clean Mo(110), ordered monolayer of the phosphonic acid C12H27O3P (R-PO(OH)2 → RPO3H* + ½ H2, R = dodecyl) by r2SCAN+rVV10 on rev-vdW-DF2 geometries (remark: not checked against measurements; a small difference, which magnifies errors) => ΔE per added molecule (3.58 → 4.09 molecules/nm², ΔE < 0 favorable) -4.2 eV, ΔE per added molecule (4.09 → 4.77 molecules/nm², ΔE < 0 favorable) -5.2 eV
a-SiO2 slab with 4.1 surface OH per nm², inhibitor layer of CF3COOH (bound by CF3COOH + OH* → C2O2F3* + H2O), 1.45 nm² surface unit cell by optB88-vdW//r2SCAN+rVV10 (remark: r2SCAN+rVV10 missed its lab check on layers' densities and losses; one patch of a glass that a learned potential made; the slab has a lower form) => ΔE_rxn per added molecule, 0 → 0.7 nm⁻² -0.14 eV, ΔE_rxn per added molecule, 0.7 → 1.4 nm⁻² 0.17 eV, ΔE_rxn per added molecule, 1.4 → 2.1 nm⁻² 0.06 eV, ΔE_rxn per added molecule, 2.1 → 2.8 nm⁻² -0.04 eV, ΔE_rxn per added molecule, 2.8 → 3.4 nm⁻² 0.16 eV, ΔE_rxn per added molecule, 3.4 → 4.1 nm⁻² 0.70 eV
clean Ru(0001), inhibitor layer of hexafluoroacetylacetone (enol) (bound by Hhfac → C5HO2F6* + ½ H2), 1.57 nm² surface unit cell by rev-vdW-DF2//r2SCAN+rVV10 (remark: r2SCAN+rVV10 missed its lab check on layers' densities and losses) => ΔE_rxn per added molecule, 0 → 0.6 nm⁻² -2.00 eV, ΔE_rxn per added molecule, 0.6 → 1.3 nm⁻² -2.08 eV, ΔE_rxn per added molecule, 1.3 → 1.9 nm⁻² -1.81 eV, ΔE_rxn per added molecule, 1.9 → 2.5 nm⁻² -0.73 eV, ΔE_rxn per added molecule, 2.5 → 3.2 nm⁻² 1.12 eV
clean W(110), inhibitor layer of trimethoxy(phenyl)silane (bound by SiPh(OMe)3 → SiC9H13O3* + ½ H2), 1.48 nm² surface unit cell by optB88-vdW//r2SCAN+rVV10 (remark: r2SCAN+rVV10 missed its lab check on layers' densities and losses) => ΔE_rxn per added molecule, 0 → 0.7 nm⁻² -3.15 eV